DFT results

[r²SCAN] interstitial H near the interface of SiO2 on 4H-SiC(11-20), 4.3 Å into the amorphous SiO2 from interface 1, bonded to 1 O at charge +1, bonded to 1 Si at charge -1, Fermi level at the VBM of 4H-SiC, against H2 molecules (remark: one site in one model; not checked against measurements): E_form(q = -1) = 3.44 eV
[optB88-vdW//rev-vdW-DF2] HCO adsorbed on Ir(111) precovered with 1.9 (Cp) per nm², 1.61 nm² cell (remark: the same calculation in rev-vdW-DF2 missed its lab check on clean surfaces; the layer has a lower arrangement that the search missed): E_form (ref. CH₄(g), H₂O(g), H₂(g)) = 1.18 eV
[DD-PBE0] interstitial O in amorphous In-Ga-Zn oxide (In:Ga:Zn = 1:2:1), at a site where it rests at charge 0 as a peroxide ion, with O bonded to In at 2.11 Å, In at 2.21 Å, and O bonded to Zn at 2.03 Å, Zn at 2.21 Å, In at 2.25 Å, Fermi level at the conduction band minimum, against ½O2 (remark: a learned potential made the glass; not checked against measurements, and a related check on crystals missed; a single hole may be bound too weakly; one site in one model): E_form, charge state -1 = 0.01 eV
[HSE06] hydrogen interstitial close to the amorphous HfO₂/amorphous In₂O₃ interface, 0.9 Å into the amorphous In2O3 from interface 1, bonded to 1 O at charge +1, bonded to 2 In at charge -1, Fermi level at the VBM of amorphous In2O3, against H2 molecules (remark: one site in one model; not checked against measurements): E_form(q = +1) = -3.51 eV
[optB88-vdW//rev-vdW-DF2] atomic C adsorbed on Ni-terminated δ-Ni₂Si(100) (axes b < a < c) precovered with 5.7 CO per nm², 1.05 nm² cell (remark: the same calculation in rev-vdW-DF2 missed its lab check on clean surfaces): formation energy relative to CH₄(g) and H₂(g) = 2.97 eV, E_ads − E_ads(clean surface), positive if weaker = 0.39 eV
[HISS] Ga-on-As substitution close to the Al₂O₃/In₀.₅Ga₀.₅As(001) interface, In₀.₅Ga₀.₅As cation-terminated, 2.6 Å into the In0.5Ga0.5As from interface 1, the upper cation-terminated (001) face of In0.5Ga0.5As against Al2O3, at a site bonded to 2 Ga + 2 In, Fermi level at the VBM of In0.5Ga0.5As, against α-Ga and grey As (remark: one site in one model; includes a wider rearrangement of the stack; a hybrid's energy for a metal is a doubtful reference; not checked against measurements): E_form(q = -1) = 2.64 eV
[HISS] interstitial O near the interface of orthorhombic Hf0.5Zr0.5O2(100) on amorphous SiO2, 0.4 Å into the orthorhombic Hf0.5Zr0.5O2 from interface 2, bonded to 1 Hf + 1 Si + 1 Zr at charge +2, bonded to 1 Hf + 1 Si + 1 Zr at charge -2, Fermi level at the VBM of orthorhombic Hf0.5Zr0.5O2, against O2 molecules (remark: one site in one model; its rebonding leaves an atom further out short of a bond; the defect moves or rebonds away from this site; its depth differs with its charge; not checked against measurements): E_form(q = +2) = -3.24 eV
[RPBE//rev-vdW-DF2] cyclo[C(CHCH₂)CHCHCHCH](ads) on Ni₂Al₃(101̄1), Al-terminated (remark: the same calculation in rev-vdW-DF2 missed its lab check): formation energy relative to CH₄(g) and H₂(g) = 7.76 eV
[r²SCAN+rVV10//rev-vdW-DF2] CH₂C(O)CHCHCHCH/Pt(111) (remark: the same calculation in rev-vdW-DF2 missed its lab check): E_form (ref. CH₄(g), H₂O(g), H₂(g)) = 6.09 eV
[HISS] interstitial H near the interface of Si4O5N2 on Si(001), 4.3 Å into the amorphous Si4O5N2 from interface 1, bonded to 1 N at charge +1, bonded to 1 Si at charge -1, Fermi level at the VBM of Si, against H2 molecules (remark: one site in one model; its depth differs with its charge; not checked against measurements): E_form(q = +1) = 0.47 eV
[HSE06] near-interface Ga vacancy, SiO₂ on the polar faces of Al₀.₂₅Ga₀.₇₅N, 3.9 Å into the Al0.25Ga0.75N from interface 2, the N face, (000-1), of Al0.25Ga0.75N against SiO2, at a site bonded to 4 N, Fermi level at the VBM of Al0.25Ga0.75N, against α-Ga (remark: one site in one model; the defect moves or rebonds away from this site; not converged with the cell's size; a hybrid's energy for a metal is a doubtful reference; not checked against measurements): E_form(q = +3) = 3.77 eV
[RPBE//rev-vdW-DF2] cyclo[CCHCH₂CH₂CHCHCHCH]* on Al/Cu-terminated θ CuAl₂ (101) (remark: the same calculation in rev-vdW-DF2 missed its lab check): formation energy relative to CH₄(g) and H₂(g) = 10.88 eV
[optB88-vdW//rev-vdW-DF2] OH adsorbed on Ru/Si-terminated CsCl-type RuSi(110) precovered with 14.4 Si per nm², 0.97 nm² cell (remark: the same calculation in rev-vdW-DF2 missed its lab check on clean surfaces; the surface itself rearranges; an adsorbed state may be short-lived): formation energy relative to H₂O(g) and H₂(g) = -1.03 eV, E_ads − E_ads(clean surface), positive if weaker = -0.45 eV
[HSE06] a-In-Ga-O (In:Ga = 1:1) containing an O_i defect, at a site where it rests at charge 0 as a peroxide ion, with O bonded to Ga at 1.89 Å, In at 2.21 Å, and O bonded to In at 2.15 Å, Ga at 2.27 Å, In at 2.37 Å, Fermi level at the conduction band minimum, against ½O2 (remark: a learned potential made the glass; not checked against measurements, and a related check on crystals missed; one site in one model): E_form, charge state -2 = -1.01 eV
[HSE06] fluorine interstitial close to the amorphous Al₂O₃/amorphous InGaZnO₄ interface, 0.2 Å into the amorphous Al2O3 from interface 1, bonded to 2 Al at charge +1, bonded to 3 Al at charge -1, Fermi level at the VBM of amorphous InGaZnO4, against F2 molecules (remark: one site in one model; includes a wider rearrangement of the stack; the defect moves or rebonds away from this site; not checked against measurements): E_form(q = +1) = -2.39 eV
[HISS] interstitial H near the interface of Hf₀.₅Zr₀.₅O₂/SiO₂ on Si(001), 0.7 Å into the amorphous SiO2 from interface 2, the first interface of SiO2 with Hf0.5Zr0.5O2, bonded to 1 O at charge +1, bonded to 1 Hf + 1 Zr at charge -1, Fermi level at the VBM of Si, against H2 molecules (remark: one site in one model; the H stays a proton, with its electrons on the stack's own atoms; not checked against measurements): E_form(q = 0) = 1.34 eV
[RPBE//rev-vdW-DF2] atomic H adsorbed on Si-terminated PtSi(011) (axes b < a < c) precovered with 10.1 Si per nm², 1.58 nm² cell (remark: the same calculation in rev-vdW-DF2 missed its lab check on clean surfaces): formation energy w.r.t. H₂ gas = -0.42 eV, E_ads − E_ads(clean surface), positive if weaker = 0.17 eV
[HSE06] O interstitial near the interface between HfO₂/SiO₂ and Si₀.₅Ge₀.₅(001) strained to Si, 0.8 Å into the amorphous SiO2 from interface 1, the upper (001) face of Si0.5Ge0.5 against SiO2, bonded to 2 Si at charge 0, bonded to 2 Si at charge -2, Fermi level at the VBM of Si0.5Ge0.5, against O2 molecules (remark: one site in one model; includes a wider rearrangement of the stack; its rebonding leaves an atom further out short of a bond; not converged with the cell's size; its depth differs with its charge; not checked against measurements): E_form(q = -2) = -0.95 eV
[HISS] a Ge vacancy near the interface of SiO2 on Si0.75Ge0.25(110) strained to Si, 2.8 Å into the Si0.75Ge0.25 from interface 1, at a site bonded to 4 Si, Fermi level at the VBM of Si0.75Ge0.25, against Ge (remark: one site in one model; the defect moves or rebonds away from this site; its rebonding leaves an atom further out short of a bond; not converged with the cell's size; not checked against measurements): E_form(q = -3) = 7.37 eV
[HSE06] interstitial H near the Al₂O₃–InAs(001) interface (In-terminated InAs), 0.1 Å into the amorphous Al2O3 from interface 2, the lower cation-terminated (001) face of InAs against Al2O3, bonded to 1 O at charge +1, bonded to 1 O at charge -1, Fermi level at the VBM of InAs, against H2 molecules (remark: one site in one model; includes a wider rearrangement of the stack; the H stays a proton, with its electrons on the stack's own atoms; an unsure charge correction; not checked against measurements): E_form(q = -1) = 0.05 eV
[r²SCAN+rVV10//rev-vdW-DF2] CH3O adsorbed on Ru(10-15) precovered with 1.2 dmbd per nm², 1.69 nm² cell, dmbd: 2,3-dimethylbutadiene (remark: the same calculation in rev-vdW-DF2 missed its lab check on clean surfaces): E_form (ref. CH₄(g), H₂O(g), H₂(g)) = -0.08 eV
[rev-vdW-DF2] CH₂NC on Al/Ru-terminated RuAl(110) (remark: this method missed its lab check): E_form (ref. CH₄(g), NH₃(g), H₂(g)) = 2.81 eV
[r²SCAN] oxygen vacancy (V_O) in the vicinity of the Al₂O₃/Si(001) interface, 6.7 Å into the amorphous Al2O3 from interface 2, the lower (001) face of Si against Al2O3, at a site bonded to 3 Al, Fermi level at the VBM of Si, against O2 molecules (remark: one site in one model; a lower structure may be missing; not checked against measurements): E_form(q = +2) = 5.35 eV
[r²SCAN] interstitial O in amorphous InGaZnO4, at a site where it rests at charge 0 as a peroxide ion, with O bonded to Ga at 2.00 Å, Zn at 2.28 Å, and O bonded to Ga at 1.93 Å, Zn at 2.14 Å, In at 2.43 Å, Fermi level at the conduction band minimum, against ½O2 (remark: a learned potential made the glass; not checked against measurements, and a related check on crystals missed; a single hole may be bound too weakly; one site in one model): E_form, charge state -1 = -0.23 eV